{"compound": "tetragonal Mn2FeB2 (manganese iron boride)", "space_group": "P4/mbm", "method": "r2SCAN", "ε_2^inter(0.5 eV)": 85, "ε_2^inter(0.75 eV)": 75, "ε_2^inter(1 eV)": 51, "ε_2^inter(1.25 eV)": 39, "ε_2^inter(1.5 eV)": 31, "ε_2^inter(2 eV)": 23}
{"compound": "tetragonal Fe2NiRh intermetallic", "space_group": "I4/mmm", "method": "r2SCAN", "3d orbital population per Fe atom (occupied states)": 6.5, "centroid of the occupied Fe 3d PDOS (E_F = 0) [eV]": -3.50, "3d orbital population per Ni atom (occupied states)": 8.8, "centroid of the occupied Ni 3d PDOS (E_F = 0) [eV]": -2.33, "4d orbital population per Rh atom (occupied states)": 8.5, "centroid of the occupied Rh 4d PDOS (E_F = 0) [eV]": -3.10}
{"compound": "orthorhombic CrAu6Al2 intermetallic", "space_group": "Fmmm", "method": "r2SCAN", "plasma frequency [eV]": 4.83, "root-mean-square Fermi velocity [×10⁵ m/s]": 7.81, "ρ_0λ product [×10⁻¹⁶ Ω m²]": 17.3, "minimum plasma frequency [eV]": 3.49, "max. plasma freq. [eV]": 6.11, "ρ_0λ along the best axis [×10⁻¹⁶ Ω m²]": 11.4}
{"compound": "monoclinic C4H4Br2CuN8O6", "space_group": "P21/c", "method": "r²SCAN+rVV10", "G [GPa]": 17.8, "modulus of elasticity [GPa]": 45.0, "Poisson's ratio ν": 0.27, "density ρ [g/cm³]": 2.80, "inverse volume compressibility [GPa]": 25.1, "universal anisotropy factor A_U": 4.4}
{"compound": "orthorhombic GeTe2 (germanium ditelluride)", "space_group": "Fdd2", "method": "r²SCAN+rVV10", "average volume per atom [Å3/atom]": 36.5}
{"compound": "tetragonal Pd5AgGa intermetallic", "space_group": "P4/mmm", "method": "r2SCAN", "formation energy [eV per atom]": -0.24}
{"compound": "La8RuIr5", "space_group": "I-4", "method": "r2SCAN", "avg. Bader vol. (La) [Å^3]": 22.3, "avg. Bader vol. (Ru) [Å^3]": 29.1, "avg. Bader vol. (Ir) [Å^3]": 30.8}
{"compound": "triclinic PdIrSe6 (palladium iridium selenide)", "space_group": "P-1", "method": "r²SCAN+rVV10 shifted to the HSE06 gap", "calculated absorption threshold measured from the band-gap energy [eV]": 0.23, "direct absorption edge (α = 10 μm⁻¹) [eV]": 1.06, "optical absorption coefficient for vertical transitions at a wavelength of 589 nm [per μm]": 11, "ideal solar conversion efficiency of a 0.5 micron thick PV cell without phonon-assisted absorption [%]": 22.0}
{"compound": "monoclinic Ac2N2Te", "space_group": "C2/c", "method": "r2SCAN", "E_hull [meV atom⁻¹]": 42, "atomisation energy per atom [eV per atom]": 5.22, "density ρ [g/cm³]": 8.38, "SOC-corrected formation energy [eV per atom]": -1.430}
{"compound": "cubic antiperovskite Ca3GeO", "space_group": "Pm-3m", "method": "r2SCAN", "dE_g/dP [meV/GPa]": -22.0, "calculated hydrostatic deformation potential of the gap (dE_g/dlnV) [eV]": 1.42, "calculated rate of change of the minimum vertical gap with the natural logarithm of volume [eV]": 1.42, "inverse volume compressibility [GPa]": 64.6}
{"compound": "Ni5GaSi", "space_group": "P4/mmm", "method": "r2SCAN", "log-log slope of magnetic moment versus volume": 3.02, "inverse volume compressibility [GPa]": 196}
{"compound": "monoclinic MgGeN2 (magnesium germanium nitride)", "space_group": "Cm", "method": "r²SCAN shifted to the HSE06 gap", "refractive index n for 589 nm light polarised at 26° to the c axis": 2.18, "n(589 nm) at 17° from the a axis": 2.21, "real part of the refractive index for E ∥ b at 589 nm": 2.22}
{"compound": "β-Li3N", "space_group": "P63/mmc", "method": "r2SCAN", "stiffness coefficient c11 [GPa]": 140, "stiffness coefficient c12 [GPa]": 53.4, "stiffness coefficient c13 [GPa]": 17.5, "stiffness coefficient c33 [GPa]": 186, "stiffness coefficient c44 [GPa]": 44.4}
{"compound": "tetragonal LaCoRhSn2 intermetallic", "space_group": "P4/nmm", "method": "r2SCAN", "calculated band gap in the presence of spin-orbit coupling [eV]": 0.00}
{"compound": "Ca2TiIr4Ge3", "space_group": "P-4m2", "method": "r2SCAN", "N_3d(E_F) of Ca in states/(eV·Ca atom)": 0.30, "N_3d(E_F) of Ti in states/(eV·Ti atom)": 0.80, "N_5d(E_F) of Ir in states/(eV·Ir atom)": 0.32, "N_4s(E_F) of Ge in states/(eV·Ge atom)": 0.050, "N_4p(E_F) of Ge in states/(eV·Ge atom)": 0.28}
{"compound": "eta-Mo3Ni3C", "method": "r2SCAN", "net magnetization [μ_B/atom]": 0.10}